Simulation summary

Task: estimate the r²SCAN, of the electrons alone, at long wavelengths result for ordered As2Te1.5S1.5 [P2_1].
Answer: birefringence Δn 0.813 and index of refraction 3.266

Task: estimate the r²SCAN, of the electrons alone, at long wavelengths result for double perovskite Ba2O6SbSc.
Answer: birefringence Δn 0.000 and index of refraction 2.050

Q: What does HSE06, of the electrons alone, at long wavelengths give for rhombohedral barium titanate?
A: The birefringence Δn is 0.111 and the index of refraction is 2.186.
As measured, BaTiO3 (perovskite, P4mm) has a refractive index of 2.4. As measured, BaTiO3 (tetragonal, P4mm) has a size of the birefringence of 0.055 (single crystal, at 589 nm, 298 K).

Q: What does r²SCAN, of the electrons alone give for Br6CaPb2 [P-62m]?
A: The birefringence Δn is 0.101 and the index of refraction is 2.367.

Q: What does r²SCAN, of the electrons alone, at long wavelengths give for As5Re3SbSn [Fmm2]?
A: The birefringence Δn is 0.029 and the index of refraction is 4.688.

Q: What does r²SCAN, of the electrons alone, at long wavelengths give for CaCd2P2 [P-3m1]?
A: The birefringence Δn is 0.054 and the index of refraction is 3.140.

Q: What does r²SCAN, of the electrons alone give for NbO5Ta [Cm]?
A: The birefringence Δn is 0.164 and the index of refraction is 2.170.

Task: estimate the r²SCAN, of the electrons alone, at long wavelengths result for HfPbSe3 [Pnma].
Answer: birefringence Δn 0.339 and index of refraction 3.029